Relaxed structures from a DFT study of these cases:
- C on O's site with added H near the interface of amorphous SiO2 on amorphous InGaZnO4
- C on O's site near the interface of amorphous SiO2 on amorphous InGaZnO4

They can include metastable forms and reference structures, such as a clean host or a free molecule. Learned potentials proposed many of the starting structures, and made any amorphous part.

A periodic cell (CGa20HIn20O149Si35Zn20, charge +4, net moment 1 μB), relaxed in r2SCAN:
246
Lattice="11 0 0 0 11 0 0 0 26.3236" pbc="T T T"
Si 9.306 10.092 0.134
O 7.604 9.944 0.237
O 6.677 1.881 0.375
Zn 0.483 5.664 0.417
O 4.543 10.268 0.421
O 1.588 7.344 0.51
O 9.707 0.538 0.613
Zn 8.803 2.155 0.57
O 2.128 2.606 0.648
O 4.637 3.775 0.559
Ga 6.237 0.149 0.664
In 5.439 5.783 0.874
O 9.597 5.986 0.874
O 1.853 10.41 0.877
O 6.701 7.423 1.159
O 10.02 9.019 1.181
Ga 0.806 8.544 1.76
Zn 3.035 3.958 1.889
In 8.68 7.466 1.897
In 1.901 1.154 2.073
O 9.032 3.323 2.11
O 1.104 4.765 2.155
Zn 4.498 9.545 2.443
O 6.045 0.004 2.49
O 4.302 5.501 2.653
Ga 10.669 3.715 2.77
O 2.357 8.539 2.868
O 10.777 7.371 3.002
O 0.383 2.039 3.147
O 5.99 3.034 3.171
O 3.341 10.974 3.247
O 3.108 2.6 3.393
Zn 7.841 2.697 3.414
Zn 3.54 7.096 3.559
O 8.174 8.689 3.623
Zn 7.503 10.479 3.654
In 4.927 1.356 3.783
Ga 5.602 4.716 3.779
Zn 0.847 5.957 3.789
O 7.076 5.858 3.873
O 0.225 9.971 3.945
O 4.983 8.36 3.964
Ga 2.091 9.92 4.175
O 8.506 1.037 4.308
O 10.344 4.68 4.423
Zn 6.716 7.65 4.622
In 10.662 0.851 4.654
In 10.013 8.351 4.687
O 2.384 6.296 4.93
O 5.998 10.763 5.083
Ga 2.604 2.287 5.183
O 1.737 0.662 5.396
In 8.45 5.295 5.395
O 7.369 3.499 5.496
O 4.835 4.78 5.455
O 2.687 9.136 5.72
O 4.362 1.989 5.787
Zn 4.769 9.225 5.805
H 6.248 0.19 5.91
O 8.573 7.335 6.003
O 0.2 7.338 6.119
O 9.457 10.145 6.11
O 10.291 2.158 6.223
O 1.936 3.724 6.151
Zn 10.998 3.965 6.221
Ga 3.188 5.107 6.221
In 8.221 1.799 6.346
Ga 1.971 7.625 6.5
Ga 5.719 3.682 6.697
O 6.082 7.945 6.701
C 8.439 10.332 6.706
O 9.574 4.987 7.23
O 6.316 1.916 7.401
O 3.19 6.534 7.41
O 4.311 10.295 7.413
In 2.084 10.628 7.367
Ga 4.606 1.128 7.562
Ga 10.178 6.764 7.575
Ga 7.664 8.48 7.583
O 6.642 5.044 7.692
O 4.115 4.025 7.917
Zn 5.26 6.654 8.007
O 0.197 0.094 8.059
O 2.853 1.464 8.058
O 1.57 8.694 8.169
Zn 10.592 1.837 8.28
O 8.657 2.374 8.381
O 9.332 8.16 8.45
Ga 2.561 3.161 8.604
Ga 7.994 4.162 8.652
O 0.716 3.389 8.781
O 0.504 6.271 8.834
Zn 10.777 9.44 8.882
O 6.979 9.163 9.211
Ga 7.021 1.508 9.297
O 5.278 0.791 9.417
In 4.914 9.661 9.419
In 2.335 7.236 9.535
O 4.458 7.677 9.499
Ga 10.859 4.776 9.684
O 6.756 3.277 9.908
Zn 5.025 4.287 9.869
O 9.014 5.001 9.923
O 3.344 3.099 10.339
O 3.161 10.345 10.395
O 7.911 0.608 10.643
O 3.353 5.71 10.615
O 6.173 5.894 10.609
O 10.37 10.152 10.697
In 8.322 9.448 10.816
In 3.772 1.199 11.023
Ga 7.889 5.736 11.29
Zn 1.436 10.125 11.267
O 9.75 2.519 11.375
O 0.552 4.96 11.372
Ga 4.732 6.695 11.428
O 1.545 8.129 11.388
Zn 2.42 4.309 11.565
O 8.894 7.241 11.644
Ga 10.407 0.836 11.682
O 1.248 1.069 11.834
In 7.693 2.48 11.858
O 5.659 1.884 12.095
O 4.648 8.335 12.297
In 0.148 6.845 12.392
Zn 10.529 3.811 12.633
O 7.573 4.463 12.601
O 7.479 9.402 12.717
O 3.602 0.915 13.146
O 4.495 5.512 13.119
In 2.75 8.507 13.322
O 9.878 10.891 13.259
O 2.416 3.909 13.457
Zn 8.48 7.852 13.531
Si 5.136 1.333 13.568
O 10.146 5.458 13.633
O 2.075 6.55 13.572
O 10.363 8.287 13.698
Ga 5.747 9.072 13.67
O 1.341 10.006 13.728
Zn 7.898 0.027 13.82
In 1.815 1.746 13.917
O 5.923 10.952 13.932
O 8.211 1.942 13.951
O 10.831 2.525 14.045
Si 3.077 5.32 13.997
In 6.041 4.289 14.05
Si 10.775 9.796 14.11
O 6.772 7.721 14.505
O 5.276 2.517 14.612
O 4.128 8.993 14.796
Si 9.451 2.436 14.925
Si 9.78 5.365 15.223
O 9.069 3.925 15.44
O 3.474 5.434 15.541
O 8.733 6.572 15.571
O 10.306 9.977 15.645
O 6.397 5.32 15.689
Si 7.103 6.726 15.788
O 2.218 1.829 15.865
O 0.123 5.501 16.088
O 9.698 1.461 16.172
Si 4.048 9.551 16.353
O 5.355 10.463 16.474
O 7.879 10.668 16.503
O 2.695 10.362 16.639
Si 9.482 10.934 16.666
Si 2.463 0.914 17.149
O 4.435 3.58 17.06
Si 3.649 4.969 17.099
O 6.683 7.429 17.164
Si 6.534 0.057 17.378
O 4.194 8.328 17.364
O 6.322 1.655 17.492
Si 0.614 5.417 17.63
O 2.138 4.872 17.687
O 3.766 1.313 18.045
Si 4.963 2.4 18.009
O 4.566 5.94 18.025
Si 5.307 7.369 18.041
O 1.205 0.995 18.148
O 0.552 6.923 18.235
O 9.951 10.689 18.17
O 10.598 4.455 18.445
O 6.542 10.389 18.85
Si 10.91 0.686 19.035
O 10.014 2.009 19.287
O 5.326 3.018 19.461
O 5.787 7.927 19.491
O 2.554 7.991 19.634
Si 10.332 3.518 19.737
Si 1.073 7.332 19.706
Si 5.866 9.484 20.008
O 4.315 9.85 20.32
O 0.334 0.018 20.428
O 3.115 4.106 20.379
O 0.103 8.393 20.451
O 9.104 4.102 20.648
O 1.171 5.98 20.579
O 0.658 3.438 20.654
Si 4.673 3.843 20.668
O 5.332 5.315 20.891
Si 3.284 8.737 20.877
Si 1.731 4.554 21.057
Si 0.58 9.697 21.305
O 6.649 9.677 21.401
O 2.136 9.496 21.726
O 4.015 7.587 21.78
O 4.846 2.997 22.038
Si 5.031 6.369 22.076
Si 8.785 3.932 22.217
O 7.458 3.063 22.479
O 6.467 6.984 22.474
O 1.922 4.681 22.656
O 10.771 9.854 22.682
O 6.019 0.843 22.86
O 10.101 3.324 22.939
O 8.902 8.044 22.886
Si 6.678 10.373 22.87
Si 6.04 2.439 22.958
O 8.558 5.38 23.004
Si 7.877 6.855 23.198
O 8.257 10.593 23.202
O 4.409 5.511 23.34
Si 9.413 9.498 23.424
Si 2.948 4.996 23.838
O 5.954 9.507 24.03
O 5.737 2.89 24.496
Si 10.555 3.327 24.488
O 0.731 2.246 24.747
O 2.99 3.616 24.713
O 2.396 6.263 24.723
O 7.613 6.872 24.821
O 9.711 9.482 25.022
O 10.92 4.817 25.074
O 2.96 0.851 25.233
O 2.77 9.048 25.169
O 9.131 3.081 25.277
Si 2.23 2.336 25.359
In 8.724 5.185 25.537
In 6.291 8.347 25.619
Si 2.782 7.495 25.688
Si 3.008 10.418 26.013
Si 5.927 3.209 26.05
O 4.34 7.273 26.187
O 6.898 4.512 26.301

A periodic cell (CGa20HIn20O149Si35Zn20, charge +4, net moment 1 μB), relaxed in r2SCAN:
246
Lattice="11 0 0 0 11 0 0 0 26.3236" pbc="T T T"
Si 9.388 10.064 0.114
O 7.689 9.955 0.269
O 4.717 10.252 0.344
Zn 8.974 2.082 0.38
O 6.817 1.865 0.453
Zn 0.529 5.765 0.475
O 1.625 7.442 0.517
O 9.881 0.498 0.56
O 4.74 3.685 0.62
Ga 6.334 0.136 0.765
O 2.195 2.498 0.752
In 5.466 5.768 0.846
O 2.028 10.363 0.825
O 9.627 5.994 0.936
O 6.665 7.47 1.159
O 10.089 9.001 1.153
In 8.687 7.538 1.8
Ga 0.954 8.727 1.829
O 9.231 3.22 1.947
Zn 3.06 3.864 1.944
In 1.858 0.977 2.142
O 1.146 4.743 2.165
Zn 4.642 9.41 2.549
O 4.309 5.426 2.604
O 6.147 10.907 2.607
Ga 10.78 3.612 2.786
O 2.744 8.49 2.783
Zn 7.939 2.482 3.033
O 10.979 7.545 3.104
O 6.13 2.882 3.241
O 0.768 10.256 3.217
O 3.563 10.966 3.292
O 0.587 2.066 3.385
O 3.317 2.608 3.563
Zn 3.641 6.979 3.632
O 8.179 8.598 3.554
Ga 5.55 4.56 3.708
Zn 7.668 10.402 3.689
O 7.041 5.64 3.765
Zn 0.805 5.941 3.76
In 5.04 1.291 3.936
O 8.666 1 4.145
Ga 2.348 9.825 4.109
O 5.083 8.247 4.239
O 10.309 4.555 4.396
In 10.795 0.578 4.648
Zn 6.807 7.46 4.613
In 9.899 8.213 4.767
O 2.357 6.225 4.902
Ga 2.645 2.231 5.239
In 8.361 5.02 5.281
O 1.897 0.553 5.448
O 4.752 4.738 5.361
O 6.311 10.638 5.424
O 2.612 8.993 5.699
O 7.195 3.263 5.763
O 8.42 7.042 5.791
O 10.17 9.944 5.856
O 4.529 1.933 6.069
O 0.076 7.005 6.078
Zn 4.692 8.871 6.111
In 8.425 1.692 6.212
O 1.905 3.626 6.188
Zn 10.971 3.82 6.167
Ga 3.122 5.062 6.22
O 10.464 1.944 6.29
Ga 1.805 7.499 6.433
C 7.018 10.88 6.501
Ga 5.542 3.684 6.671
H 7.763 10.109 6.792
O 5.976 7.691 7.05
O 9.425 4.723 7.168
In 2.028 10.52 7.327
O 3.009 6.481 7.419
O 6.463 0.545 7.54
Ga 9.989 6.505 7.505
O 4.128 10.055 7.604
Ga 4.523 0.867 7.741
O 6.546 4.899 7.725
O 3.983 4.074 7.803
Zn 10.413 9.439 7.756
Ga 7.356 8.223 8.041
O 1.331 8.596 8.041
O 2.78 1.373 8.205
O 9.15 8.032 8.236
O 8.57 2.1 8.32
Zn 5.159 6.253 8.338
Zn 10.571 1.72 8.383
O 0.327 10.972 8.496
Ga 2.534 3.163 8.567
Ga 7.917 3.942 8.578
O 0.307 6.119 8.77
O 0.67 3.297 8.857
Ga 6.966 1.188 9.413
In 2.15 7.062 9.418
O 4.306 7.585 9.53
O 6.912 9.183 9.521
O 5.077 0.712 9.596
Ga 10.722 4.667 9.725
O 6.719 3.01 9.759
O 8.857 4.937 9.835
In 4.781 9.555 9.831
Zn 0.917 9.795 10.225
O 3.283 3.115 10.335
Zn 5.138 3.796 10.581
O 5.992 5.685 10.567
O 3.1 5.742 10.723
O 2.861 10.158 10.695
O 10.226 10.384 10.841
O 7.682 0.529 10.921
In 3.064 1.165 10.991
O 1.323 8.088 11.14
In 8.357 9.486 11.112
Ga 7.769 5.742 11.213
O 9.678 2.539 11.359
O 0.389 4.992 11.395
Ga 4.589 6.666 11.363
Zn 2.227 4.264 11.567
O 8.622 7.309 11.617
Ga 10.498 0.94 11.854
O 1.206 1.654 11.906
In 7.696 2.438 11.933
O 4.759 8.491 12.017
O 5.583 2.477 12.141
In 0.264 6.881 12.494
Zn 10.314 3.909 12.637
O 7.602 4.493 12.564
In 2.715 8.952 12.816
O 3.508 1.148 13.05
O 4.531 5.637 13.08
O 7.579 9.47 13.051
O 9.852 0.088 13.405
Si 5.036 1.558 13.44
O 5.866 0.168 13.544
O 2.354 4.183 13.491
O 2.21 6.882 13.458
Zn 8.46 7.771 13.612
O 10.332 8.42 13.575
Ga 5.748 9.16 13.568
O 10.103 5.586 13.671
O 1.304 10.184 13.678
Si 3.099 5.585 13.944
In 1.807 2.08 14.004
In 6.02 4.294 14.013
Zn 7.812 0.142 14.102
O 8.139 2.081 14.076
O 10.758 2.707 14.077
Si 10.771 9.903 14.092
O 6.538 7.609 14.375
O 4.074 9.198 14.513
O 5.13 2.581 14.653
Si 9.421 2.562 15.002
Si 9.722 5.492 15.257
O 9.055 4.048 15.545
O 3.46 5.618 15.503
O 8.624 6.699 15.482
O 6.403 5.269 15.691
Si 6.962 6.744 15.7
O 10.337 10.003 15.662
O 2.096 2.069 15.961
O 0.043 5.709 16.129
Si 4.036 9.694 16.095
O 9.745 1.542 16.199
O 5.406 10.547 16.232
O 2.736 10.566 16.424
O 7.889 10.797 16.362
Si 9.514 10.999 16.637
Si 3.6 5.09 17.044
Si 2.45 1.028 17.12
O 4.417 3.719 17.058
O 6.588 7.5 17.056
O 4.149 8.479 17.133
Si 6.505 0.161 17.234
O 6.295 1.754 17.373
O 2.092 4.916 17.617
Si 0.59 5.511 17.641
Si 5.202 7.523 17.914
O 3.772 1.409 17.996
Si 4.962 2.509 17.957
O 4.446 6.108 17.98
O 1.228 0.913 18.161
O 9.889 10.748 18.167
O 0.601 6.985 18.306
O 10.579 4.537 18.448
O 6.496 10.488 18.702
Si 10.902 0.701 19.033
O 10.06 2.063 19.263
O 5.376 3.074 19.422
O 5.701 8.071 19.358
O 2.627 8.093 19.636
Si 10.353 3.572 19.727
Si 1.177 7.372 19.755
Si 5.871 9.601 19.912
O 4.352 9.99 20.334
O 0.281 0.028 20.437
O 3.159 4.025 20.419
O 0.184 8.395 20.519
O 0.687 3.503 20.626
O 1.357 6.025 20.623
Si 4.738 3.869 20.663
O 9.135 4.13 20.669
O 5.301 5.384 20.857
Si 3.35 8.844 20.884
Si 1.799 4.552 21.083
Si 0.626 9.736 21.326
O 6.726 9.742 21.273
O 2.195 9.602 21.724
O 4.088 7.691 21.784
O 5.002 3.057 22.041
Si 5.043 6.42 22.069
Si 8.872 3.953 22.248
O 7.595 3.023 22.543
O 6.507 6.965 22.47
O 1.962 4.621 22.696
O 10.84 9.855 22.718
O 6.079 0.839 22.82
Si 6.749 10.372 22.781
O 10.246 3.414 22.923
O 8.936 8.037 22.859
Si 6.15 2.43 22.973
O 8.596 5.386 23.049
O 8.325 10.599 23.123
Si 7.905 6.865 23.217
O 4.408 5.559 23.329
Si 9.453 9.488 23.396
Si 2.969 5.021 23.874
O 6.053 9.455 23.917
O 5.839 2.822 24.535
Si 10.66 3.403 24.483
O 2.392 6.303 24.719
O 0.812 2.31 24.81
O 3.041 3.681 24.828
O 7.644 6.905 24.844
O 9.714 9.445 24.994
O 10.972 4.877 25.13
O 2.909 9.064 25.112
O 3.068 0.887 25.231
O 9.191 3.129 25.184
Si 2.312 2.351 25.437
In 8.781 5.215 25.556
In 6.266 8.399 25.6
Si 2.813 7.528 25.684
Si 3.167 10.427 25.966
Si 6.026 3.168 26.088
O 4.373 7.243 26.152
O 6.961 4.507 26.312

A periodic cell (CGa20HIn20O149Si35Zn20, charge +4, net moment 1 μB), relaxed in r2SCAN:
246
Lattice="11 0 0 0 11 0 0 0 26.3236" pbc="T T T"
Si 9.386 10.037 0.138
O 7.718 9.988 0.276
O 4.669 10.165 0.259
O 6.698 1.79 0.368
Zn 8.757 2.063 0.507
Zn 0.464 5.637 0.471
O 4.6 3.604 0.596
O 1.581 7.308 0.554
Ga 6.247 0.06 0.735
O 9.925 0.496 0.653
O 1.93 2.337 0.675
O 1.938 10.224 0.793
In 5.407 5.705 0.932
O 9.562 5.899 0.921
O 10.076 8.931 1.12
O 6.603 7.443 1.155
In 0.852 0.763 1.638
In 8.646 7.469 1.756
Zn 2.886 3.657 1.878
Ga 0.929 8.551 1.898
O 9.074 3.139 2.071
O 1.038 4.625 2.151
O 4.218 5.38 2.631
O 6.084 10.832 2.568
Zn 4.623 9.325 2.736
Ga 10.669 3.532 2.834
O 2.641 8.413 2.855
O 6.036 2.873 3.111
O 10.914 7.385 3.117
O 0.596 10.143 3.174
O 0.416 1.917 3.321
Zn 7.859 2.496 3.364
O 3.575 10.816 3.392
O 8.175 8.558 3.464
O 3.2 2.743 3.573
Zn 7.652 10.354 3.597
In 4.827 1.354 3.657
Ga 5.454 4.502 3.726
O 6.988 5.529 3.671
Zn 3.542 6.904 3.669
Zn 0.775 5.8 3.779
Ga 2.214 9.866 4.108
O 8.565 0.898 4.206
O 5.039 8.089 4.304
Zn 6.803 7.373 4.449
O 10.316 4.451 4.467
In 10.629 0.489 4.715
In 9.84 8.066 4.787
O 2.303 6.062 4.962
Ga 2.521 2.083 5.133
In 8.356 4.99 5.248
O 1.706 0.439 5.416
O 4.779 4.585 5.442
O 6.548 10.121 5.537
O 7.28 3.203 5.602
O 8.293 6.98 5.655
O 2.567 8.912 5.681
O 4.316 1.691 5.789
O 10.127 9.781 5.864
Ga 3.112 4.85 6.221
O 0.019 6.906 6.225
Zn 4.856 8.823 6.153
O 1.822 3.435 6.279
Zn 10.84 3.648 6.279
In 8.166 1.491 6.421
O 10.239 1.811 6.368
Ga 1.806 7.377 6.414
C 7.131 10.587 6.531
Ga 5.647 3.457 6.687
O 9.327 4.681 7.216
O 6.072 7.754 7.328
In 2.042 10.355 7.275
O 3.087 6.331 7.406
H 6.876 10.114 7.494
Ga 4.477 0.94 7.567
O 4.258 10.094 7.571
O 6.079 1.822 7.695
Zn 10.342 9.189 7.71
O 3.922 3.794 7.78
O 6.412 4.797 7.819
Ga 10.115 6.306 7.769
O 1.376 8.425 8.04
Zn 4.995 6.369 8.064
O 2.741 1.181 8.191
Zn 10.412 1.475 8.407
Ga 2.317 2.959 8.398
O 9.128 7.783 8.396
O 0.283 10.755 8.408
O 8.493 2.169 8.512
Ga 7.958 4.042 8.608
Ga 7.283 7.885 8.687
O 0.522 3.03 8.862
O 0.486 5.756 8.88
In 2.183 6.936 9.414
Ga 6.773 1.541 9.54
O 4.186 7.771 9.542
Zn 4.881 4.021 9.623
O 7 9.488 9.572
O 5.033 0.759 9.816
In 4.8 9.693 9.805
O 8.995 5.007 9.854
O 6.667 3.367 10.033
Ga 10.774 4.29 10.041
Zn 0.915 9.822 10.139
O 3.134 3.08 10.169
O 6.622 6.73 10.203
O 3.836 5.541 10.41
O 2.815 10.203 10.805
O 10.297 10.669 10.789
O 7.691 0.947 11.044
In 3.158 1.21 10.96
O 1.363 8.101 11.017
Ga 8.094 6.059 11.134
In 8.398 9.912 11.06
Ga 4.92 6.915 11.159
O 9.946 2.868 11.294
O 0.749 5.077 11.411
Zn 2.649 4.413 11.476
O 9.085 7.497 11.662
Ga 10.587 1.198 11.805
In 7.92 2.925 11.87
O 1.341 1.674 12.005
O 4.896 8.677 11.994
In 0.173 7.038 12.325
O 5.789 2.726 12.536
O 7.557 4.921 12.456
In 2.794 9.071 12.734
O 3.695 1.136 13.028
O 4.61 5.968 12.978
O 7.652 9.622 12.959
Zn 0.452 4.139 13.117
O 9.974 0.23 13.354
O 2.486 4.442 13.399
O 2.242 7.111 13.4
Si 5.143 1.598 13.56
Zn 8.579 7.995 13.594
O 10.481 8.558 13.642
Ga 5.825 9.294 13.583
O 10.335 5.662 13.674
O 6.006 0.27 13.787
In 5.992 4.559 13.818
O 1.404 10.348 13.805
Zn 7.971 0.371 13.863
O 8.315 2.289 13.943
Si 3.182 5.859 13.868
In 1.819 1.49 14.062
Si 10.829 10.043 14.125
O 10.977 2.684 14.199
O 6.667 7.806 14.39
O 4.118 9.325 14.506
O 5.128 2.78 14.695
Si 9.536 2.686 14.976
Si 9.841 5.618 15.22
O 3.577 5.759 15.431
O 8.723 6.808 15.403
O 9.192 4.171 15.508
O 6.489 5.371 15.55
Si 7.067 6.841 15.654
O 10.352 10.173 15.665
O 2.376 2.017 15.883
O 0.125 5.825 16.14
Si 4.072 9.707 16.124
O 9.669 1.654 16.202
O 5.394 10.604 16.336
O 7.896 10.826 16.476
O 2.762 10.536 16.556
Si 9.493 0.112 16.671
O 4.469 3.747 16.954
Si 3.676 5.152 16.957
O 6.691 7.499 17.062
O 4.221 8.426 17.07
Si 2.537 1.052 17.161
Si 6.523 0.208 17.308
O 6.321 1.813 17.389
O 2.17 4.968 17.529
Si 0.667 5.562 17.637
O 4.548 6.094 17.949
Si 5.288 7.523 17.896
Si 4.999 2.59 17.951
O 1.238 1.092 18.103
O 3.816 1.485 18.063
O 9.956 10.829 18.171
O 0.68 7.021 18.321
O 10.659 4.579 18.442
O 6.485 10.57 18.791
Si 10.954 0.796 19.026
O 10.062 2.122 19.269
O 5.735 8.104 19.339
O 5.386 3.228 19.383
Si 10.36 3.633 19.727
O 2.667 8.077 19.704
Si 1.191 7.41 19.789
Si 5.877 9.614 19.954
O 0.409 0.108 20.399
O 3.141 4.147 20.367
O 4.359 9.979 20.396
O 0.192 8.476 20.479
O 0.68 3.531 20.64
Si 4.709 3.941 20.654
O 9.128 4.194 20.652
O 1.283 6.071 20.683
O 5.311 5.424 20.931
Si 3.359 8.841 20.962
Si 1.779 4.596 21.088
O 6.729 9.709 21.321
Si 0.642 9.8 21.308
O 2.187 9.609 21.77
O 4.08 7.696 21.88
O 4.905 3.034 21.982
Si 8.803 3.98 22.221
Si 5.026 6.418 22.171
O 7.48 3.1 22.476
O 6.477 6.979 22.594
O 1.949 4.59 22.69
O 10.785 9.94 22.65
O 6.042 0.848 22.782
Si 6.722 10.383 22.813
Si 6.066 2.442 22.931
O 10.116 3.342 22.92
O 8.924 8.077 22.928
O 8.582 5.405 23.056
O 8.291 10.642 23.156
Si 7.909 6.886 23.286
O 4.371 5.511 23.388
Si 9.443 9.553 23.401
Si 2.927 4.935 23.903
O 6.042 9.483 23.969
O 5.736 2.83 24.485
Si 10.543 3.272 24.475
O 0.707 2.164 24.695
O 2.943 3.557 24.802
O 2.319 6.186 24.763
O 7.665 6.899 24.91
O 9.791 9.587 24.984
O 10.881 4.734 25.134
O 2.849 8.943 25.114
O 2.964 0.771 25.194
O 9.102 2.98 25.227
Si 2.188 2.225 25.375
In 8.695 5.106 25.567
In 6.152 8.333 25.606
Si 2.756 7.42 25.713
Si 3.098 10.325 25.959
Si 5.893 3.116 26.059
O 4.324 7.135 26.147
O 6.843 4.446 26.302

A periodic cell (CGa20HIn20O149Si35Zn20, charge +4, net moment 1 μB), relaxed in r2SCAN:
246
Lattice="11 0 0 0 11 0 0 0 26.3236" pbc="T T T"
Si 9.363 10.089 0.107
O 7.688 10.011 0.254
O 6.64 1.83 0.38
Zn 0.49 5.698 0.45
O 4.547 10.246 0.472
Zn 8.683 2.117 0.588
O 4.538 3.658 0.637
O 1.614 7.357 0.617
Ga 6.224 0.09 0.734
O 9.85 0.545 0.684
O 1.853 2.375 0.711
O 1.806 10.27 0.82
In 5.396 5.747 0.944
O 9.605 5.924 1.001
O 6.704 7.416 1.136
O 10.079 8.985 1.075
In 0.761 0.843 1.696
In 8.718 7.517 1.832
Zn 2.837 3.698 1.886
Ga 0.921 8.669 1.895
O 9.043 3.237 2.11
O 1.047 4.725 2.16
O 6.116 0.002 2.588
Zn 4.492 9.541 2.58
O 4.314 5.547 2.69
Ga 10.636 3.689 2.857
O 2.575 8.584 2.896
O 6.054 3.092 3.08
O 10.873 7.5 3.125
O 3.503 0.027 3.328
O 0.346 2.052 3.331
O 0.528 10.264 3.27
Zn 7.861 2.724 3.488
O 8.227 8.726 3.476
In 4.83 1.542 3.566
O 3.175 2.891 3.593
Zn 3.552 7.076 3.608
Zn 7.675 10.53 3.597
Ga 5.564 4.709 3.789
O 7.107 5.761 3.781
Zn 0.823 5.937 3.768
O 5.041 8.334 4.131
Ga 2.204 10.062 4.164
O 8.516 1.071 4.374
Zn 6.783 7.603 4.386
O 10.327 4.654 4.485
In 10.67 0.675 4.801
In 9.905 8.284 4.8
O 2.35 6.241 4.927
Ga 2.613 2.206 5.196
In 8.424 5.281 5.412
O 1.747 0.578 5.472
O 7.342 3.484 5.506
O 4.848 4.765 5.482
O 6.78 10.366 5.634
O 4.429 1.836 5.691
O 2.56 9.056 5.73
O 8.257 7.325 5.8
O 10.015 9.987 5.918
Zn 4.694 8.834 5.997
Ga 3.192 5.08 6.228
O 0.018 7.044 6.224
O 10.279 2.079 6.343
O 1.967 3.617 6.305
Zn 10.986 3.888 6.281
In 8.195 1.828 6.397
Ga 1.791 7.517 6.438
C 7.539 10.086 6.56
Ga 5.725 3.697 6.747
O 5.892 7.698 7.053
H 8.077 10.936 7.119
O 9.475 4.877 7.279
O 4.413 10.219 7.347
Ga 4.685 1.052 7.413
O 2.9 6.424 7.444
O 6.289 1.96 7.516
Ga 7.59 8.322 7.471
In 2.202 10.495 7.465
O 6.706 4.968 7.76
Zn 10.458 9.447 7.769
O 4.128 4.007 7.894
Ga 10.263 6.5 7.883
O 2.961 1.41 8.006
O 1.348 8.554 8.129
Zn 10.548 1.711 8.343
O 0.379 0.026 8.358
Ga 2.498 3.129 8.389
O 9.247 7.998 8.361
O 8.594 2.244 8.503
Zn 5.59 6.512 8.521
Ga 8.061 4.091 8.658
O 0.682 3.264 8.769
O 0.435 5.981 9.175
O 7.026 9.252 9.181
In 2.301 6.982 9.447
In 4.946 9.618 9.396
Ga 6.907 1.525 9.538
O 5.22 0.72 9.592
O 4.323 7.687 9.566
Zn 4.902 4.092 9.833
O 2.881 10.232 9.847
O 6.705 3.352 9.998
O 9.021 4.916 9.998
Ga 10.83 4.279 10.093
Zn 1.018 9.695 10.111
O 3.213 3.019 10.225
O 6.344 6.311 10.478
O 3.615 5.556 10.562
O 10.243 10.267 10.589
In 3.211 1.035 10.725
In 8.432 9.278 10.684
O 7.835 0.865 11.028
O 10.04 2.636 11.059
Ga 7.973 5.921 11.199
O 1.562 8.117 11.234
Ga 4.778 6.826 11.361
Ga 10.529 0.889 11.508
Zn 2.609 4.26 11.575
O 0.733 4.921 11.555
O 9.07 7.335 11.568
O 1.334 1.161 11.777
In 8.067 2.896 11.8
O 4.651 8.532 12.171
In 0.169 6.908 12.267
O 5.843 2.579 12.477
O 7.654 4.78 12.592
O 7.49 9.371 12.561
O 3.713 0.967 12.823
O 9.957 0.053 13.135
Zn 7.915 0.249 13.078
O 4.575 5.756 13.107
In 2.716 8.768 13.09
Si 5.138 1.434 13.444
Zn 0.491 4.115 13.351
O 2.493 4.188 13.515
O 2.146 6.816 13.543
Zn 8.522 7.966 13.545
O 10.413 8.413 13.559
Ga 5.776 9.195 13.573
O 6.014 0.106 13.694
O 10.311 5.604 13.702
O 8.317 2.092 13.784
In 1.802 1.31 13.863
In 6.041 4.342 13.87
O 1.333 10.172 13.884
Si 3.16 5.622 13.992
Si 10.718 9.915 14.04
O 10.969 2.485 14.112
O 6.757 7.848 14.479
O 5.067 2.574 14.618
O 4.112 9.22 14.654
Si 9.494 2.482 14.856
Si 9.782 5.46 15.23
O 9.135 3.984 15.365
O 6.395 5.35 15.533
O 8.703 6.652 15.492
O 10.102 10.017 15.523
O 3.504 5.668 15.554
O 2.496 1.809 15.672
Si 7.061 6.775 15.705
O 9.58 1.498 16.116
O 0.083 5.559 16.159
Si 4.063 9.646 16.256
O 5.336 10.613 16.417
Si 9.405 10.973 16.636
O 2.709 10.414 16.669
O 7.831 10.681 16.735
O 4.468 3.694 16.989
Si 2.534 0.999 17.069
Si 3.647 5.074 17.068
O 6.675 7.384 17.136
O 4.24 8.38 17.211
Si 6.458 0.161 17.438
O 6.306 1.774 17.515
O 2.142 4.859 17.638
Si 0.614 5.4 17.674
O 1.197 1.219 17.936
O 3.763 1.446 18.032
Si 4.956 2.54 18.003
Si 5.292 7.434 17.997
O 4.517 6.022 18.054
O 10.095 10.699 18.053
O 0.56 6.882 18.318
O 10.628 4.408 18.483
Si 0.018 0.718 18.912
O 6.311 10.546 18.926
O 10.057 1.958 19.305
O 5.73 8.022 19.443
O 5.255 3.191 19.452
Si 10.335 3.47 19.771
Si 1.018 7.308 19.797
O 2.527 7.908 19.761
Si 5.74 9.543 20.051
O 0.597 10.999 20.227
O 0.039 8.427 20.433
O 4.192 9.84 20.43
O 3.073 4.278 20.458
O 9.064 4.017 20.64
O 0.65 3.422 20.713
Si 4.626 3.949 20.715
O 1.019 5.994 20.737
O 5.344 5.379 21.023
Si 3.215 8.694 21.005
Si 1.66 4.58 21.16
Si 0.556 9.746 21.235
O 6.545 9.671 21.445
O 2.033 9.424 21.835
O 3.985 7.594 21.93
O 4.777 3.026 22.038
Si 8.72 3.944 22.212
Si 4.991 6.375 22.244
O 7.374 3.111 22.53
O 10.606 10.062 22.487
O 6.394 7.012 22.733
O 5.909 0.864 22.842
O 1.849 4.626 22.763
O 8.546 5.436 22.894
O 8.856 8.127 22.916
Si 6.582 10.402 22.9
Si 5.954 2.459 22.977
O 10.018 3.328 22.964
O 8.153 10.668 23.212
Si 7.905 6.877 23.257
Si 9.357 9.619 23.362
O 4.325 5.466 23.451
Si 2.863 4.946 23.955
O 5.912 9.569 24.121
O 5.63 2.856 24.528
Si 10.478 3.295 24.506
O 0.638 2.181 24.727
O 2.306 6.214 24.835
O 2.869 3.574 24.854
O 7.757 6.867 24.899
O 9.781 9.685 24.937
O 10.836 4.766 25.146
O 2.833 8.993 25.181
O 2.907 0.8 25.254
O 9.055 3.021 25.3
Si 2.113 2.246 25.416
In 6.264 8.285 25.604
In 8.685 5.122 25.688
Si 2.772 7.463 25.759
Si 3.025 10.369 26.038
Si 5.822 3.152 26.091
O 4.351 7.194 26.166
O 6.792 4.471 26.317
